B20 cobalt monosilicide in P2<sub>1</sub>3 by r2SCAN+rVV10 -> volume 10 Å³ per atom
Sr16Ge3As2Te7 in P1, (001) surface by r2SCAN+rVV10 -> surface energy 0.7 J/m²
CsBa11La4Au24Zn8 in P6/mmm by r²SCAN -> net magnetic moment 0.0 μB per atom
zircon thorium orthogermanate by HSEsol -> theoretical least direct gap 6.01 eV, theoretical band gap with spin-orbit coupling 5.71 eV, density 7.27 g/cm³, energy above competing phases 8 meV/atom [experiment: density = 7.16 g/cm³ (zircon (β), X-ray density)]
X2-scandium monosilicate in C2/c by r²SCAN -> net magnetic moment 0.0 μB per atom
AlSi2C2N in P3m1 by r²SCAN -> formation energy -0.7 eV per atom
thorium dinitride in C2/m by r²SCAN -> net magnetic moment 0.0 μB per atom
potassium trifluorostannate(II) in P2<sub>1</sub>3 by r²SCAN -> density 3.33 g/cm³, energy above competing phases 86 meV/atom, cohesive energy 3.97 eV/atom
Hf<sub>3</sub>BN in Pnma, (1 0 0) surface by r²SCAN -> work function 3.8 eV
samarium nickel antimonide SmNiSb<sub>2</sub> in P4/nmm, (0 0 1) surface by RPBE (remark: on the Sm side of (001), nearest to Ni and Sm) -> energy of CO's fragments side by side in RPBE 0.24 eV
TaNb4S4 in R3m, (10-11) surface by r²SCAN (remark: on the first side of (10−11), with the saddle 0.45 eV below the gas) -> barrier to splitting gaseous H2 in r2SCAN 0 eV
SrNiO2 in R-3, (32-51) surface, no spin by r²SCAN (remark: perhaps lowered by a distortion) -> surface energy 0.7 J/m²